Simulation summary

LDA gives a neutral Ti-on-Cu antisite (TiCu) in Ti$_6$CuZn (space group P4/mmm) (supercell size: 32 atoms) a density of states within about 0.4 eV of the Fermi energy of 1.352 states/eV per atom. HISS gives a neutral Cu-on-La antisite (CuLa) in Ca$_2$LaCu (space group P4mm) (supercell size: 32 atoms) a density of states within about 0.4 eV of the Fermi energy of 0.783 states/eV per atom. TPSS predicts that Co substituting for Ni in Li2NiIn (space group F-43m) (25% Co) has a density of states within about 0.4 eV of the Fermi energy of 0.537 states/eV per atom, a spin polarisation near the Fermi level of -10.62 %, a net spin magnetisation per cell of 0.815 μB and a highest spin magnetic moment among all atomic sites of 1.211 μB. SOGGA predicts that an In substitutional on Ti (InTi) in B11 TiAg (1-in-16 replacement) has a density of states within about 0.4 eV of the Fermi energy of 0.608 states/eV per atom.